With rev-vdW-DF2, we obtain for a bilayer of MoSSe (S-Mo-Se from the bottom) on MoSSe (Se-Mo-S from the bottom) sliding from AbA BcB to AbA CaC stacking (under a vertical pressure of 1 GPa, sites lettered from the bottom, anions in capitals) (remark: not checked against measurements) a lattice constant (fixed at the lone layer's) of 3.228 Å, a change in the electrostatic potential step (vacuum above minus below) of 183.9 mV, a switchable 2D polarization (half the magnitude of the change in the vertical dipole per area) of 0.814 pC/m, a 2D elastic constant C11 of one layer of 126.2 N/m and a 2D elastic constant C12 of one layer of 28.2 N/m.

With r²SCAN+rVV10, we obtain for a 6-layer stack of WS2 in AbA BcB CaC AbA CaC BcB stacking (sites lettered from the bottom, anions in capitals) a lattice constant (fixed at the lone layer's) of 3.173 Å, an electrostatic potential step (vacuum above minus below) of -55.2 mV and an out-of-plane 2D polarization (positive upward) of -0.489 pC/m.

Calculations on a bilayer of boron phosphide on WSSe (Se-W-S from the bottom) sliding from AbA Bc to AbA Ca stacking (stacking listed bottom to top, anions in uppercase, layers strained to a common in-plane lattice constant) with rev-vdW-DF2 (remark: not checked against measurements) yield a lattice constant of 3.221 Å.

With DFT (LDA), we obtain for a bilayer of PtSSe (Se-Pt-S from the bottom) on ZrS2 sliding from AbC AbC to AbC BcA stacking (sites lettered from the bottom, anions in capitals, strained to a common lattice) (remark: not checked against measurements) a lattice constant of 3.601 Å, a change in the electrostatic potential step (vacuum above minus below) of 57.6 mV, a switchable 2D polarization (half the magnitude of the change in the vertical dipole per area) of 0.255 pC/m, a sliding barrier (out of AbC AbC stacking) of 42.72 meV per unit cell, a sliding barrier per area (out of AbC AbC stacking) of 3.803 meV/Å² and a sliding barrier (out of AbC BcA stacking) of 4.36 meV per unit cell.

With DFT (LDA), we obtain for a bilayer of GaSe-type Ga2SSe (Se-Ga-Ga-S from the bottom) on HfS2 sliding from AbC AbbA to AbC BccB stacking (stacking listed bottom to top, anions in uppercase, layers strained to a common in-plane lattice constant) (remark: not checked against measurements) a lattice constant of 3.593 Å, a change in the electrostatic potential step (vacuum above minus below) of -37.2 mV, a switchable 2D polarization (half the magnitude of the change in the vertical dipole per area) of 0.165 pC/m, a sliding barrier (out of AbC AbbA stacking) of 22.18 meV per unit cell, a sliding barrier per area (out of AbC AbbA stacking) of 1.984 meV/Å² and a sliding barrier (out of AbC BccB stacking) of 5.35 meV per unit cell.

Calculations on a bilayer of PtSSe (S-Pt-Se from the bottom) on GaS sliding from AbbA BaC to AbbA CbA stacking (sites lettered from the bottom, anions in capitals, strained to a common lattice) with r²SCAN+rVV10 (remark: not checked against measurements) yield a lattice constant of 3.591 Å, a biaxial strain of the GaS layer of 0.40 %, a biaxial strain of the PtSSe (S-Pt-Se from the bottom) layer of -0.44 %, a magnitude of the electrostatic potential step across a lone PtSSe layer on this lattice of 0.737 V, a change in the electrostatic potential step (vacuum above minus below) of -101.3 mV and a switchable 2D polarization (half the magnitude of the change in the vertical dipole per area) of 0.449 pC/m.

Calculations on a monolayer of In₂SeTe₂ adopting the α-In₂Se₃ structure, layer sequence Te–In–Se–In–Te from top to bottom (polar start, lower cation fourfold and upper cation sixfold coordinated, relaxed) with DFT (LDA) (remark: not checked against measurements) yield a lattice constant of 4.209 Å, a thickness between its outer atomic planes of 6.93 Å, a height of the middle anion above the metals' mean of 0.471 Å, an out-of-plane 2D polarization (positive upward) of -9.3 pC/m and an electrostatic potential step (vacuum above minus below) of -1.051 V.

Calculations on an antiparallel bilayer of GaSe-type AlSe on SnS2 sliding from AbC AccA to AbC BaaB stacking (stacking listed bottom to top, anions in uppercase, layers strained to a common in-plane lattice constant) with DFT (LDA) (remark: not checked against measurements) yield a lattice constant of 3.657 Å, a change in the electrostatic potential step (vacuum above minus below) of -87.7 mV, a switchable 2D polarization (half the magnitude of the change in the vertical dipole per area) of 0.388 pC/m, a sliding barrier (out of AbC AccA stacking) of 20.95 meV per unit cell, a sliding barrier per area (out of AbC AccA stacking) of 1.808 meV/Å² and a sliding barrier (out of AbC BaaB stacking) of 10.41 meV per unit cell.

Calculations on a 6-layer WSe₂ film with stacking AbA BcB AbA CaC BcB CaC, lettered from the bottom (stacking written from the bottom layer up, anion sites capitalized) with r²SCAN+rVV10 yield a lattice constant (fixed at the lone layer's) of 3.303 Å, an electrostatic potential step (vacuum above minus below) of 51.0 mV and an out-of-plane 2D polarization (positive upward) of 0.452 pC/m.

Calculations on a WSSe/WSSe bilayer whose lower layer has its Se side up and upper layer its Se side down (S-W-Se then Se-W-S from the bottom), sliding from AbA BcB to AbA CaC (ε_biaxial = -4%, registry given bottom first, anions in caps) with DFT (LDA) (remark: not checked against measurements) yield a lattice constant (fixed at the lone layer's with this strain) of 3.063 Å, a change in the electrostatic potential step (vacuum above minus below) of 54.2 mV, a switchable 2D polarization (half the magnitude of the change in the vertical dipole per area) of 0.240 pC/m, a sliding barrier of 12.91 meV per unit cell, a sliding barrier per area of 1.589 meV/Å² and a peak interlayer shear stress of 457 MPa.

With r²SCAN+rVV10, we obtain for an α-In2Se3-type monolayer of In2S2Se (S-In-Se-In-S from the bottom) (relaxed from a polar start, fourfold metal below and sixfold above) (remark: another form is lower than the polar one) a lattice constant of 3.912 Å.

Calculations on a parallel bilayer of WGe₂N₄ sliding from AbBcBbA BcCaCcB to AbBcBbA CaAbAaC stacking (stacking written from the bottom layer up, anion sites capitalized) with DFT (LDA) (remark: not checked against measurements) yield a lattice constant (fixed at the lone layer's) of 2.982 Å, a change in the electrostatic potential step (vacuum above minus below) of -248.9 mV, a switchable 2D polarization (half the magnitude of the change in the vertical dipole per area) of 1.102 pC/m, a sliding barrier of 14.29 meV per unit cell, a sliding barrier per area of 1.855 meV/Å² and a peak interlayer shear stress of 543 MPa.

With DFT (LDA), we obtain for a PtSSe/PtS₂ van der Waals bilayer sliding from AbC AcB to AbC BaC stacking, upper PtSSe layer with Se facing PtS₂, S facing vacuum and Pt in between (stacking listed bottom to top, anions in uppercase, layers strained to a common in-plane lattice constant) (remark: not checked against measurements) a lattice constant of 3.555 Å, a change in the electrostatic potential step (vacuum above minus below) of -252.6 mV, a switchable 2D polarization (half the magnitude of the change in the vertical dipole per area) of 1.118 pC/m, a sliding barrier (out of AbC AcB stacking) of 40.71 meV per unit cell, a sliding barrier per area (out of AbC AcB stacking) of 3.719 meV/Å² and a sliding barrier (out of AbC BaC stacking) of 21.20 meV per unit cell.

With DFT-PBEsol, we obtain for an α-In2Se3-type monolayer of AlInSSe2 (Se-Al-S-In-Se from the bottom) (relaxed from a polar start, fourfold metal below and sixfold above) (remark: not checked against measurements) a lattice constant of 3.864 Å, a thickness between its outer atomic planes of 6.25 Å, a height of the middle anion above the metals' mean of 0.279 Å, an out-of-plane 2D polarization (positive upward) of -13.07 pC/m and an electrostatic potential step (vacuum above minus below) of -1.476 V.

Calculations on a bilayer of HfSSe (S-Hf-Se from the bottom) sliding from AbC AcB to AbC BaC stacking (sites lettered from the bottom, anions in capitals) with rev-vdW-DF2 (remark: not checked against measurements) yield a lattice constant (fixed at the lone layer's) of 3.675 Å, a change in the electrostatic potential step (vacuum above minus below) of -108.8 mV and a switchable 2D polarization (half the magnitude of the change in the vertical dipole per area) of 0.482 pC/m.